gaseous PMe(NHtBu), name: (tert-butylamido)(methyl)phosphorus by ωB97M-V//ωB97X-D3(BJ) (remark: not checked against measurements) => adiabatic electron affinity (EA_a) 0.48 eV
gaseous CH3CH2CH(CH3)NHC(CH3)CH2CH3 by ωB97M-V//ωB97X-D3(BJ) (remark: not checked against measurements; the ion is at best metastable) => adiabatic electron affinity (EA_a) -0.03 eV
gaseous ZrCp(NH2), name: amido(cyclopentadienyl)zirconium by B2GP-PLYP-D3(BJ)//ωB97X-D3(BJ) (remark: not checked against measurements; a ground state's spin is unsure; spin-contaminated) => adiabatic electron affinity (EA_a) 0.22 eV, anion vertical detachment energy 0.21 eV
gaseous CF3CF by ωB97M-V//ωB97X-D3(BJ) (remark: not checked against measurements) => adiabatic electron affinity (EA_a) 1.80 eV
gaseous AlH2(NEtMe), name: (ethylmethylamido)dihydridoaluminium by CCSD(T)//ωB97X-D3(BJ) (remark: not checked against measurements; the ion is at best metastable) => adiabatic electron affinity (EA_a) -0.05 eV, anion vertical detachment energy 0.57 eV
gaseous WCl4(OEt), name: tetrachloro(ethoxo)tungsten by ωB97M-V//ωB97X-D3(BJ) (remark: not checked against measurements) => adiabatic electron affinity (EA_a) 2.96 eV
gaseous Ru(Me-amd)2, name: bis(N,N'-dimethylacetamidinato)ruthenium by PBE0-D3(BJ)//ωB97X-D3(BJ) (remark: not checked against measurements; the double hybrid and the other functionals disagree; more diffuse functions might bind the anion more) => adiabatic electron affinity (EA_a) 0.24 eV
gaseous CHF3, name: trifluoromethane by B2GP-PLYP-D3(BJ)//ωB97X-D3(BJ) (remark: not checked against measurements; the ion is at best metastable) => electron affinity (adiabatic, anion in loosely held pieces) -0.86 eV, vertical detachment energy of the anion (weakly bound fragments) 3.43 eV